Q: What does DFT (PBEsol) give for ScPtRhIn (F-43m) (remark: without LO-TO splitting)?
A: The highest Γ-point phonon frequency is 229 cm⁻¹.

Task: estimate the MACE-MPA-0 (machine-learned potential) result for Cu3CdZn2Te6 (P3m1) (remark: without LO-TO splitting).
Answer: highest Γ-point phonon frequency 175 cm⁻¹

Task: estimate the SevenNet-0+D3(BJ) (machine-learned potential) result for Ba2Sr2P2O (I4/mmm) (+1% biaxial strain in the (001) plane) (remark: without LO-TO splitting).
Answer: highest Γ-point phonon frequency 282 cm⁻¹

Task: estimate the PET-OMat-S (machine-learned potential) result for Ti3Mo2Cu (P4/mmm) (remark: without LO-TO splitting).
Answer: highest Γ-point phonon frequency 282 cm⁻¹